Computed values

[SevenNet-l3i5 (machine-learned potential)] Rh2MoTa (P4/mmm, tetragonal), 2/2 SL: ΔHf = -0.3 eV atom⁻¹
[DFT-PBEsol] Sn2Mo3V3 (R32, rhombohedral), 1/1 SL: ΔHf = -0.1 eV atom⁻¹
[WC] ZnAu2GeTe4 (I-4, tetragonal) (remark: doubtful: it includes the strain energy of another functional's geometry): ΔHf = 0.0 eV atom⁻¹
[DFT-PBEsol] TiCdO3 (R3c, rhombohedral): ΔHf = -2.3 eV atom⁻¹; vs experimental value: TiCdO3 (hexagonal, R-3): formation enthalpy -1186.6 kJ/mol (298 K)
[rev-vdW-DF2] TlCaSCl, 2D sheet: ΔHf = -1.7 eV atom⁻¹
[DFT-r2SCAN] NiCoV2Si2 (P-6m2, hexagonal), 1/1 SL: ΔHf = -0.5 eV atom⁻¹
[DFT-PBEsol] NiY (P63/mmc, hexagonal): ΔHf = -0.3 eV atom⁻¹
[rev-vdW-DF2] RbF (Cmcm, orthorhombic): ΔHf = -2.7 eV atom⁻¹; vs experimental value: RbF (B1, Fm-3m): formation enthalpy -557.7 kJ/mol (298.15 K)
[PET-MAD-S 1.6 (machine-learned potential)] NiAs-type AlP (P63/mmc, hexagonal): ΔHf = -0.4 eV atom⁻¹; vs experimental value: AlP (F-43m): formation enthalpy -166.5 kJ/mol (single crystal, 298 K)
[DFT-HSE06] FeCu3S4 (P-43m, cubic): ΔHf = -0.3 eV atom⁻¹
[DFT-HSE06] RbScSeS (Pm), 1 + 1 superlattice: ΔHf = -1.8 eV atom⁻¹
[RPA@r2SCAN] TaZn2Tl (P4/mmm): ΔHf = 0.2 eV atom⁻¹